formula & space group & theory & formation energy [eV/atom] \\
\hline
HfSSe & P3m1 & PBE+D3(BJ) & -1.5 \\